Computed values

Formula  System  Method  Net spin on the atom (in its Voronoi cell) [electrons]
monoclinic HfO2  F-for-O substitution neighboring a Lu-for-Hf substitution, charge -1, spin 1/2, on the O site with 3 Hf at a mean 2.08 Å, about C1 symmetry, nucleus: Lu with 6 O at 2.14 to 2.32 Å and 1 F at 2.23 Å, part of the defect, 4.22 Å from the atom with the most spin  hybrid DFT (HSE06)  0.000